With PBEsol, we obtain for a neutral vacancy on the aluminum sublattice (V_Al) in CdAl2Te4 [#111] (28-atom host supercell, chemical potentials taken from the elemental phases) an E_form of 2.51 eV.